First-principles data

Task: estimate the HSE06-D3(BJ)//r2SCAN+rVV10 result for the reaction Ga* + pyridine(g) → Ga(py)* (py = pyridine) at a top Ga atom (originally bonded to 5 F) on GaF<sub>3</sub>(01-12) slab at its fivefold-coordinated site (2.01 nm² supercell) (remark: not checked against measurements).
Answer: ligand-uptake reaction energy -2.13 eV